When Li₂MgNa₂Te₄Zn (space group Cm, No. 8) is calculated with DFT (r2SCAN), the CBM effective mass is 0.20 m_0.

We ran DFT (PBEsol) on Hf₃In₃Ti₂ (space group Immm, No. 71) and found that its elastic-constant Debye temperature TD is 272.9 K.